reduced-density amorphous InGaZnO$_{4}$ (ρ = 5.53 g cm⁻³), O atom (bonded to 2 In and 1 Ga; to 3 In and 1 Ga without the defect; 3.69 Å from the defect) at an O vacancy (charge 0; the missing O was bonded to 2 In and 1 Zn; nearest metals In at 1.6 Å, In at 1.9 Å, Zn at 3.4 Å, Zn at 3.4 Å and Zn at 3.5 Å)
functional: r2SCAN
remark: not checked against measurements; a learned potential made the glass; with the core hole its sign may differ
O 1s BE shift (initial state only) vs. mean O BE of the defect-free film: -0.21 eV
O 1s binding energy shift in the initial-state approximation, relative to the same atom without the defect: -0.44 eV